{"formula": "SiH4(ads) → SiH3(ads) + H(ads) on Mo(110) at a N(CH3)2 precoverage of 4.5 nm⁻²", "case": "cell cross-section 1.12 nm^2", "xc": "r²SCAN+rVV10//rev-vdW-DF2", "remark": "the same calculation in rev-vdW-DF2 missed its lab check on clean surfaces' barriers; the layer rearranges into a higher form than its reference, and a lower one may exist", "activation barrier for the back reaction starting from separately adsorbed products [eV]": 1.45, "Ea,app (from the gas-phase reactant) [eV]": -1.14}